{"formula": "α-cristobalite SiO2(101) with 4.9 single silanols per nm²", "case": "Si atom (in C2H7O3Si; bonded to 3 O, and to O of the surface) of the adsorbed product of the step O-Si(nPr)(OMe)2* + H2O → O-Si(OH)(OMe)2* + C3H8 (earlier: Si(nPr)(OMe)3 binds at O-H and loses OMe as MeOH), coverage 0.61 per nm²", "xc": "HSE06 ΔSCF on r2SCAN+rVV10 geometries", "remark": "not checked against measurements; the product may have lower forms", "core-level Si 2p3/2 binding-energy shift (relative to Si bonded to 3 O and C in gaseous Si(nPr)(OMe)3) [eV]": 1.23}
{"formula": "Ru(0001) slab with an ordered (2×2) overlayer of O adatoms in threefold hcp positions (¼ monolayer)", "case": "Si atom (bonded to F and 3 C) of intact adsorbed SiMe3F, coverage 0.99 × 10¹⁴ cm⁻²", "xc": "PBEsol ΔSCF on r2SCAN+rVV10 geometries", "remark": "not checked against measurements; the hole is probably overscreened in this small cell", "core-level Si 2p3/2 binding-energy shift (relative to Si bonded to F and 3 C in gaseous SiMe3F, after adding the adsorbate-free surface's work function) [eV]": -0.27}
{"formula": "bare RuAl(110)", "case": "Si atom (bonded to O and 3 C) of intact adsorbed SiMe3(OMe), coverage 1.00 per nm²", "xc": "RPBE ΔSCF on r2SCAN+rVV10 geometries", "remark": "not checked against measurements; at best metastable, as a reacted form is lower; the hole is probably overscreened in this small cell", "core-level Si 2p3/2 binding-energy shift (relative to Si bonded to O and 3 C in gaseous SiMe3(OMe), after adding the adsorbate-free surface's work function) [eV]": -0.20}
{"formula": "pristine molybdenum (110) substrate", "case": "Si atom (bonded to 2 H and 2 Cl, and to 3 Mo of the surface) of intact adsorbed SiH2Cl2, coverage 0.89 × 10¹⁴ cm⁻²", "xc": "r2SCAN ΔSCF on r2SCAN+rVV10 geometries", "remark": "not checked against measurements; at best metastable, as a reacted form is lower", "vacuum-referenced Si 2p3/2 binding-energy shift (work function of the adsorbate-free surface added) vs. gas-phase SiH2Cl2 (Si bonded to 2 H and 2 Cl) [eV]": -3.18, "initial-state component of the Si 2p3/2 chemical shift with respect to silicon bonded to 2 hydrogen and 2 chlorine atoms in gaseous SiH2Cl2, after adding the work function of the surface before adsorption [eV]": 0.17, "final-state (screening) part of the Si 2p3/2 shift (relative to Si bonded to 2 H and 2 Cl in gaseous SiH2Cl2, after adding the adsorbate-free surface's work function) [eV]": -3.35}
{"formula": "non-crystalline Al2O3 carrying 7.2 OH per nm² of surface", "case": "Si atom (bonded to O and 3 C) of intact adsorbed SiMe3(OMe), coverage 0.90 × 10¹⁴ cm⁻²", "xc": "r2SCAN ΔSCF on r2SCAN+rVV10 geometries", "remark": "not checked against measurements; one small patch, and a learned potential made the glass; the surface is metastable, as it has a lower form", "core-level Si 2p3/2 binding-energy shift (relative to Si bonded to O and 3 C in gaseous SiMe3(OMe)) [eV]": 0.49, "initial-state part of the Si 2p3/2 shift (relative to Si bonded to O and 3 C in gaseous SiMe3(OMe)) [eV]": 1.26, "final-state (screening) part of the Si 2p3/2 shift (relative to Si bonded to O and 3 C in gaseous SiMe3(OMe)) [eV]": -0.77}
{"formula": "β-Si3N4(0001) slab terminated by 6.0 NH2 and 6.0 NH per square nanometer of surface", "case": "Si atom (bonded to 4 F, and to N of the surface) of intact adsorbed SiF4, coverage 0.67 × 10¹⁴ cm⁻²", "xc": "PBEsol ΔSCF on r2SCAN+rVV10 geometries", "remark": "not checked against measurements", "Si 2p3/2 XPS peak shift in binding energy, referenced to Si with 4 bonded F neighbours in SiF4 vapour [eV]": -4.18}
{"formula": "bare (001) surface of C54-TiSi2", "case": "Si atom (in SiH2; bonded to 2 H, and to 2 Si and Ti of the surface) of reacted SiH2Cl2 (split into SiH2 (on Si and Ti) and 2 × Cl (on Ti)), coverage 0.64 × 10¹⁴ cm⁻²", "xc": "PBEsol ΔSCF on r2SCAN+rVV10 geometries", "remark": "not checked against measurements; the thin slab distorts; the surface is metastable, as it has a lower form; other products may be lower", "vacuum-referenced Si 2p3/2 binding-energy shift (work function of the adsorbate-free surface added) vs. gas-phase SiH2Cl2 (Si bonded to 2 H and 2 Cl) [eV]": -5.38}
{"formula": "p(2×2) asymmetric-dimer reconstruction of clean Si(100)", "case": "Si atom (in H8NSi3; bonded to 2 H and N, and to Si of the surface) of reacted trisilylamine (split into H8NSi3 (on Si) and H (on Si)), coverage 0.85 × 10¹⁴ cm⁻²", "xc": "HSE06 ΔSCF on r2SCAN+rVV10 geometries", "remark": "not checked against measurements; other products may be lower", "Si 2p3/2 BE shift from the gas-phase SiH3(NSi2H6) value for Si with bonds to 3 H and N [eV]": -1.20}
{"formula": "hydroxylated monoclinic HfO2(001), with 7.6 bridging OH per nm²", "case": "Si atom (in C3H9Si; bonded to 3 C, and to O of the surface) of the adsorbed product of the step O-H* + SiMe3(NMe2) → O-SiMe3* + HNMe2, coverage 0.95 per nm²", "xc": "r2SCAN ΔSCF on r2SCAN+rVV10 geometries", "remark": "not checked against measurements; the product may have lower forms", "Si 2p3/2 core-level shift (CLS) referenced to Si with one N and 3 C neighbors in the free SiMe3(NMe2) molecule [eV]": -0.26, "initial-state part of the Si 2p3/2 shift (relative to Si bonded to N and 3 C in gaseous SiMe3(NMe2)) [eV]": 0.66, "final-state (screening) part of the Si 2p3/2 shift (relative to Si bonded to N and 3 C in gaseous SiMe3(NMe2)) [eV]": -0.92}